Calculated properties

| formula | space group | functional | result |
|---|---|---|---|
| FeGeSbO$_6$ | P-31c | r²SCAN+U | EFG V$_{zz}$ (Fe) -0.64 ×10²¹ V/m²; electric field gradient asymmetry η at the iron nucleus 0.00; EFG V$_{zz}$ (Ge) 1.93 ×10²¹ V/m²; electric field gradient asymmetry η at the germanium nucleus 0.00; Ge quadrupolar coupling constant C$_Q$ (absolute value) 9.13 MHz; highest ν$_{NQR}$(Ge) 1.52 MHz |
| BaPdS$_2$ | Cmcm | r²SCAN+rVV10 | bulk modulus K 49 GPa |
| LiZrSe$_2$ | P-3m1 | DFT (r2SCAN) | reflectance dip wavelength 740 nm; R at the reflectance dip 10 % |
| Y$_2$Ir$_3$PdGe$_4$ | P-4m2 | DFT (r2SCAN) | shear elastic modulus 43.4 GPa; E-modulus 119 GPa; Poisson coefficient 0.38; volumetric mass density 10.7 g/cm³; bulk modulus of elasticity 159 GPa; universal anisotropy index A^U 0.35 |